First-principles data

Q: What does RPBE on r²SCAN geometries give for Hf on Cu's site at the top of the slip by 1/2[1-10] on (110) in Cu (space group Fm-3m) (remark: not checked against measurements; the reference site may not be converged)?
A: The segregation energy (on the site nearest the fault plane, negative if bound) is -0.185 eV and the segregation energy (on the lowest site near the fault, negative if bound) is -0.223 eV.

Q: What does TASK on r²SCAN+rVV10 geometries give for a shorted capacitor of polar (Pca21) Hf0.5Zr0.5O2 (001) between C-ended TiC(111) electrodes (8 cation planes thick, ordered alloy, rock-salt TiC strained to fit the film, single domain, polarization counted from cubic fluorite) (remark: the same calculation in r2SCAN+rVV10 missed its lab check; an electrode reconstructed; an interface reacted; includes any change in the interface's bonding)?
A: The change in the electron barrier on polarization switching (pointing away from the electrode minus toward it) is -0.23 eV.

Q: What does B3LYP-D4/C-PCM give for the intermediate in the aqueous cleavage of the Si-B bond of SiH2(OH)-BH3⁻ (a cluster model of boron-doped silicon) by water (3 further explicit waters, in pure water, direct path with no adduct; at this point: with the bond whole)?
A: The Si-B distance (bond to the leaving group) is 2.404 Å.

Task: estimate the DD-PBE0 result for N on O's site in amorphous In-Ga-Zn oxide (In:Ga:Zn = 1:2:1) (at an O site originally bonded to Ga at 1.88 Å, Zn at 2.03 Å, Zn at 2.12 Å, In at 2.32 Å, Fermi level at the conduction band minimum, against ½N2 and ½O2) (remark: a learned potential made the glass; not checked against measurements, and a related check on crystals missed; one site in one model).
Answer: formation energy (charge +1) 6.48 eV and formation energy (charge -1) 2.74 eV

Task: estimate the PBE0-D3(BJ)//ωB97X-D3(BJ) result for the gas-phase dissociative ionization e⁻ + GaH(NMe2) → GaH⁺ + NMe2 + 2 e⁻ (remark: not checked against measurements).
Answer: thermochemical threshold energy at 0 K 9.98 eV

Task: estimate the r²SCAN result for a cadmium-for-carbon substitution (Cd_{C}) in 3C-silicon carbide (space group F-43m, no. 216) (remark: the spin is unsure).
Answer: unpaired electrons (charge +4) 0.0, unpaired electrons (charge +3) 1 and local moment on the Cd atom (charge +3, in its PAW sphere) 0.05 μB

Q: What does r²SCAN-D4//ωB97X-D3(BJ) give for the gas-phase dissociative ionization e⁻ + AcOMe → CH3OCO⁺ + CH3 + 2 e⁻ (parent molecule: methyl acetate)?
A: The thermochemical threshold energy at 0 K is 11.21 eV.

Task: estimate the HSE06 result for interstitial carbon within the layer of free-standing single-layer 2H-WS2 (remark: the same atoms are lower as another defect; not checked against measurements).
Answer: formation energy when neutral (from graphite) 5.19 eV

Q: What does ωB97M-V//ωB97X-D3(BJ) give for the reactant complex of the gas-phase reaction HCl + Si(NH2)3 → H + SiCl(NH2)3 (doublet; second reactant: a molecular model of a K centre, which is a threefold Si with an unpaired electron; surface modeled: silicon nitride) (remark: not checked against measurements)?
A: The enthalpy at 298 K relative to the separated reactants is -28.3 kJ/mol.

Q: What does r²SCAN give for an O atom (bonded to 1 Ga and 3 Zn; 2.81 Å from the defect) at an O vacancy holding one H (charge -1; as H on metal; the missing O was bonded to 2 Ga and 2 Zn; nearest metals Ga at 1.3 Å, Zn at 1.8 Å, Zn at 2.1 Å, Zn at 3.2 Å and Zn at 3.4 Å) in amorphous Ga-Zn-O with Ga:Zn = 1:1 (remark: not checked against measurements; a learned potential made the glass; metals trap two of the electrons, and in HSE06 such forms are almost never as stable as charge +1; without the cell's charged background, about 0.2 eV higher per unit of positive charge; with the core hole its sign may differ)?
A: The initial-state O 1s binding-energy shift (relative to its element's mean in the defect-free film) is 0.34 eV and the initial-state O 1s binding-energy shift (relative to the same atom without the defect) is 0.06 eV.

Q: What does HSE06 ΔSCF on r²SCAN+rVV10 geometries give for an O atom (in C5H7O2; bonded to C, and to Hf of the surface; one of 2 alike) of reacted acetylacetone (enol) (split into C5H7O2 (on Hf) and H (on O)) on clean (-111) face of HfO2 in the monoclinic phase (at a coverage of 0.76/nm²) (remark: its lab check passed, but had no case like this; other products may be lower)?
A: The core-level O 1s binding energy (from the vacuum level of the adsorbate-free surface, calibrated to one measured line) is 536.74 eV and the core-level O 1s binding-energy shift (relative to the substrate's own line) is 1.26 eV.

Q: What does dielectric-dependent r²SCAN hybrid on r²SCAN geometries give for Mg substituting for Ga at the As core of the full 60° dislocation in GaAs (gallium arsenide) (space group F-43m, no. 216) (Burgers vector 1/2⟨110⟩, line along ⟨110⟩, glide plane (111), core structure: glide set, with a 5/7 ring and a single period, one defect per 16.0 Å of line) (remark: the same calculation in r2SCAN missed its lab check in Si; includes the potential of a charged line, which depends on the cell)?
A: The binding energy to the dislocation (positive if they attract, charge -1) is 0.75 eV.

Q: What does ωB97M-V//ωB97X-D3(BJ) give for the gas-phase dissociation MoCl5(AsH3)⁺ (in loosely held pieces) → MoCl4(AsH3)⁺ + Cl (remark: not checked against measurements)?
A: The dissociation energy at 0 K is 2.29 eV.

Q: What does ωB97M(2)//PBE0-D3(BJ) give for the gas-phase reaction MnCp2 → MnCp + Cp (remark: not checked against measurements; a ground state's spin is unsure)?
A: The bond dissociation enthalpy at 298 K is 294.5 kJ/mol.

Task: estimate the rev-vdW-DF2 result for an ordered monolayer of the sulfonic acid C18H38O3S (R-SO3H → RSO3* + H*, R = octadecyl, H* on a surface anion) on clean anatase TiO2(101) surface (2.58 molecules per square nanometre, with 1 in the computational cell) (remark: this kind of calculation missed its lab check; such changes were mostly too negative).
Answer: change in work function on coating (the step in the vacuum level, with no band bending) -0.14 eV

Task: estimate the r²SCAN result for Si migration by the vacancy mechanism in Ti2AlN (space group P63/mmc) (on Al's site, paired with a vacancy of Al).
Answer: magnetic moment of Si (at the transition state) 0.0 μB, relaxation volume (at the transition state) -2.0 Å³, shortest Si-Ti distance (at the transition state) 2.77 Å and shortest Si-Al distance (at the transition state) 2.97 Å

Q: What does ωB97M-V/SMD//B3LYP-D4 with no outer waters give for the conversion of singlet distorted octahedral [TiF2(OH)2(H2O)2] to singlet trigonal bipyramidal [TiF2(OH)2(H2O)] in aqueous solution (H₂O(l) used to balance the equation) (remark: not checked against measurements)?
A: The standard Gibbs energy change at 25 °C is 6.6 kJ/mol.

Task: estimate the r²SCAN+rVV10 on r²SCAN geometries result for one impact of a neutral 8 eV He atom on bare W(100) slab (incident along the normal, on a line that passes 0.90 Å from W at the top and 1.31 Å from W 1.5 Å below the top, slab at 0 K, at the moment of the greatest force on the projectile) (remark: not checked against measurements; one trajectory, not a mean).
Answer: potential energy (relative to the slab at rest and the projectile far away) 5.74 eV

Q: What does r²SCAN+rVV10 give for wurtzite Al0.67Sc0.33N with Be on 12.5% of the cation sites and compensating vacancies on 4.17% of the N sites (stress-free, one quasi-random Al26Sc16Be6N46 cell, single domain)?
A: The clamped-ion piezoelectric constant e33 is -0.36 C/m², the internal-strain part of the piezoelectric constant e33 is 3.16 C/m² and the clamped-ion elastic constant C33 is 344 GPa.

Task: estimate the ωB97M-V/SMD//B3LYP-D4 result for the OH⁻-induced splitting of the Si–N bond of the water-solvated silicon nitride cluster Si(OH)3-NHSiH3 (1 M etchant, 3 more waters treated explicitly, associative channel) (remark: this method missed its lab check).
Answer: electronic energy of the product complex relative to the separated reactants -107.8 kJ/mol

Q: What does PBE0-D3(BJ)//ωB97X-D3(BJ) give for the gas-phase dissociative electron attachment e⁻ + ZnCl(NC4H8) → ZnCl + NC4H8⁻ (ligand: pyrrolidino) (remark: not checked against measurements)?
A: The thermochemical threshold energy at 0 K is 2.22 eV.

Q: What does transition-state theory on RPBE//r²SCAN+rVV10 give for the reaction C2H2(g) → C2H2* (addition to dangling bonds; one C atom bonds to each site) at two neighbouring top atoms (bare C and bare C) on otherwise H-passivated C(111) diamond surface (0.88 nm² surface cell) (remark: r2SCAN+rVV10 missed its lab check on barriers; a spin crossing wasn't calculated; a structure isn't fully relaxed; its electronic state is in doubt)?
A: The log10 of the rate of crossing the barrier in s⁻¹ (from the gas at 1 Torr, per free site, 700 °C) is 1.6, the log10 of the rate of crossing the barrier in s⁻¹ (from the gas at 1 Torr, per free site, 900 °C) is 2.0 and the log10 of the rate of crossing the barrier in s⁻¹ (from the gas at 1 Torr, per free site, 1100 °C) is 2.3.

Q: What does ωB97M-V//ωB97X-D3(BJ) give for gaseous V(SH)3 (name: tris(sulfanyl)vanadium) (remark: not checked against measurements; unsure, as CCSD(T) disagrees)?
A: The adiabatic ionization energy is 8.43 eV.

Task: estimate the ωB97M-V//ωB97X-D3(BJ) result for Sb⁻ formation from gaseous Sb(OH) by electron attachment with loss of neutral OH (remark: not checked against measurements).
Answer: thermochemical threshold energy at 0 K 1.99 eV